At the GGA-PBE level, Pb-site Ga (Ga<sub>Pb</sub>) in PbSiGe<sub>2</sub> (R3m) (25% Ga-doped) shows a density of electronic states g(E) within roughly 0.4 eV on either side of the Fermi level of 0.174 states/eV per atom. According to LDA, Fe<sub>6</sub>PtGe (P4/mmm) has a density of electronic states g(E) within roughly 0.4 eV on either side of the Fermi level of 1.081 states/eV per atom, a spin polarisation in the vicinity of the Fermi level of -16.38 % and a highest spin moment of any atom of 2.438 μ_B. According to GGA-PBEsol, IrCo<sub>2</sub>Ni (P3m1) (remark: doubtful) has a density of electronic states g(E) within roughly 0.4 eV on either side of the Fermi level of 1.232 states/eV per atom and a spin polarisation in the vicinity of the Fermi level of -27.62 %. At the rVV10 level, a neutral Se vacancy defect (Vac<sub>Se</sub>) (site 6 of 6) in WZr<sub>3</sub>S<sub>2</sub>Se<sub>6</sub> (P3m1) (periodic cell with 36 atoms) shows a density of electronic states g(E) within roughly 0.4 eV on either side of the Fermi level of 0.376 states/eV per atom. At the r²SCAN level, As substituting for Si in WGeSi (I4mm) (1 in 9) shows a density of electronic states g(E) within roughly 0.4 eV on either side of the Fermi level of 0.180 states/eV per atom. At the GGA-PBE level, a neutral Al-on-Ti antisite (Al<sub>Ti</sub>) (site 1 of 2) in Ti<sub>4</sub>InAlC<sub>2</sub> (P-6m2) (periodic cell with 32 atoms) shows a density of electronic states g(E) within roughly 0.4 eV on either side of the Fermi level of 0.396 states/eV per atom. According to r2SCAN+SOC, Nb substituting for W in TaWMo (I4mm) (20% Nb) has a density of electronic states g(E) within roughly 0.4 eV on either side of the Fermi level of 0.482 states/eV per atom. At the optB86b-vdW level, W-site Cr (Cr<sub>W</sub>) in WSiC<sub>2</sub> (P6<sub>3</sub>mc) (sublattice concentration 1/8) shows a density of electronic states g(E) within roughly 0.4 eV on either side of the Fermi level of 0.429 states/eV per atom, a spin polarisation in the vicinity of the Fermi level of 5.26 %, a net magnetic moment of the simulation cell (spin only) of 1.377 μ_B and a highest spin moment of any atom of 1.401 μ_B. According to GGA-PBE, S-site P (P<sub>S</sub>) in NbSSe (R3m) (25% P-doped) has a density of electronic states g(E) within roughly 0.4 eV on either side of the Fermi level of 0.599 states/eV per atom. According to LAK, Zr<sub>5</sub>Ge<sub>3</sub> (P6<sub>3</sub>/mcm) has a density of electronic states g(E) within roughly 0.4 eV on either side of the Fermi level of 0.476 states/eV per atom. At the rev-vdW-DF2 level, a neutral Se vacancy defect (Vac<sub>Se</sub>) (next to 3 W) in WTiSe<sub>4</sub> (P-6m2) (periodic cell with 24 atoms) shows a density of electronic states g(E) within roughly 0.4 eV on either side of the Fermi level of 0.391 states/eV per atom. According to GGA-PBEsol, Sr substituting for Ba in Ba2LaCu3O6 (P4/mmm) (1 in 4) (remark: doubtful) has a density of electronic states g(E) within roughly 0.4 eV on either side of the Fermi level of 0.250 states/eV per atom. At the LDA level, a neutral Ga vacancy defect (Vac<sub>Ga</sub>) in ordered Ga<sub>0.125</sub>Al<sub>0.875</sub> (Cmmm) (periodic cell with 32 atoms) shows a density of electronic states g(E) within roughly 0.4 eV on either side of the Fermi level of 0.411 states/eV per atom. At the GGA-PBE level, a neutral O interstitial in InGaTe2 (P2/m) (24-atom cell) shows a density of electronic states g(E) within roughly 0.4 eV on either side of the Fermi level of 0.407 states/eV per atom. At the GGA-PBE level, Ti substituting for W (next to 2 C and 4 N) in Nb2W2CN3 (Pm) (1 in 6) shows a density of electronic states g(E) within roughly 0.4 eV on either side of the Fermi level of 0.112 states/eV per atom. At the GGA-PBE level, Ta<sub>2</sub>NbWAl<sub>12</sub> (Pmmm) shows a density of electronic states g(E) within roughly 0.4 eV on either side of the Fermi level of 0.239 states/eV per atom. According to GGA-PBEsol, a neutral Ge-on-Pd antisite (Ge<sub>Pd</sub>) in orthorhombic palladium monogermanide (periodic cell with 32 atoms) has a density of electronic states g(E) within roughly 0.4 eV on either side of the Fermi level of 0.330 states/eV per atom. According to GGA-PBEsol, Te-site Sb (Sb<sub>Te</sub>) in a sheet of B<sub>2</sub>CTe (11.1% Sb-doped) (remark: doubtful) has a density of electronic states g(E) within roughly 0.4 eV on either side of the Fermi level of 0.221 states/eV per atom. At the GGA-PBEsol level, vanadium-site Ti (Ti<sub>V</sub>) in rock-salt vanadium carbide (sublattice concentration 1/16) shows a density of electronic states g(E) within roughly 0.4 eV on either side of the Fermi level of 0.536 states/eV per atom. At the GGA-PBE level, CuZnS<sub>2</sub> (P3m1) (at a (0001) biaxial strain of +2%) shows a density of electronic states g(E) within roughly 0.4 eV on either side of the Fermi level of 0.512 states/eV per atom. At the GGA-PBE level, a neutral Ta vacancy defect (Vac<sub>Ta</sub>) in ordered Ta<sub>0.4</sub>Nb<sub>0.6</sub>N (P-6m2) (periodic cell with 40 atoms) shows a density of electronic states g(E) within roughly 0.4 eV on either side of the Fermi level of 0.221 states/eV per atom. At the GFN1-xTB (tight binding) level, LiTi<sub>2</sub>O<sub>4</sub> spinel shows a density of electronic states g(E) within roughly 0.4 eV on either side of the Fermi level of 0.500 states/eV per atom. According to r2SCAN+D3(BJ)-ATM, a sheet of TiSnS2TeSe has a density of electronic states g(E) within roughly 0.4 eV on either side of the Fermi level of 0.291 states/eV per atom and a mixing enthalpy ΔH<sub>mix</sub> with respect to TiSnS<sub>2</sub>Se<sub>2</sub> and TiSnS<sub>2</sub>Te<sub>2</sub> in the same 2D structure of 0.789 meV/atom. At the LDA level, a neutral Ta vacancy defect (Vac<sub>Ta</sub>) in TaWC<sub>2</sub> (Pmm2) (periodic cell with 32 atoms) shows a density of electronic states g(E) within roughly 0.4 eV on either side of the Fermi level of 0.448 states/eV per atom. At the BLYP level, Si<sub>4</sub>Ge<sub>3</sub>C (Pm) shows a density of electronic states g(E) within roughly 0.4 eV on either side of the Fermi level of 0.093 states/eV per atom. At the LDA level, Te substituting for Bi in InGa2As2Bi (P3m1) (1 in 4) shows a density of electronic states g(E) within roughly 0.4 eV on either side of the Fermi level of 0.205 states/eV per atom. At the GFN1-xTB (tight binding) level, a neutral Ge vacancy defect (Vac<sub>Ge</sub>) (next to 4 Si) in ordered Si<sub>0.5</sub>Ge<sub>0.375</sub>Sn<sub>0.125</sub> (P3m1) (periodic cell with 32 atoms) shows a density of electronic states g(E) within roughly 0.4 eV on either side of the Fermi level of 0.268 states/eV per atom. According to rev-vdW-DF2, a neutral Mo vacancy defect (Vac<sub>Mo</sub>) in NbMoSe<sub>2</sub>Te<sub>2</sub> (P-6m2) (periodic cell with 24 atoms) has a density of electronic states g(E) within roughly 0.4 eV on either side of the Fermi level of 0.672 states/eV per atom. At the PBE+D3(BJ) level, bismuth substituting for vanadium (Bi_V) in WVS4 (P-6m2) (1-in-4 replacement) shows a density of electronic states g(E) within roughly 0.4 eV on either side of the Fermi level of 0.354 states/eV per atom, a net magnetic moment of the simulation cell (spin only) of 0.001 μ_B and a highest spin moment of any atom of 0.000 μ_B. According to WC, W substituting for Zr in ZrTiN2 (R-3m) (1 in 7) has a density of electronic states g(E) within roughly 0.4 eV on either side of the Fermi level of 0.391 states/eV per atom. According to GGA-PBE, Sn on a lattice site (Sn<sub>In</sub>) (site 1 of 4) in indium (In) (I-43m) (sublattice concentration 1/29) (remark: doubtful) has a density of electronic states g(E) within roughly 0.4 eV on either side of the Fermi level of 0.461 states/eV per atom. At the r²SCAN level, IrMoO<sub>5</sub> (Amm2) shows a density of electronic states g(E) within roughly 0.4 eV on either side of the Fermi level of 0.276 states/eV per atom.